Task: estimate the r2SCAN+rVV10 result for TiO2-terminated tetragonal SrTiO3 (001), bare before modification, with 0.8 O/nm² substituted by 2 Cl each (surface area of 1.21 nm² per cell) (remark: from a provisional projection).
Answer: bond-averaged Cl-Ti ICOHP for added Cl atoms with Ti coordination number 2 -2.44 eV and ICOBI-derived mean bond order of Cl–Ti bonds formed by added Cl having 2 Ti in the first coordination shell 0.39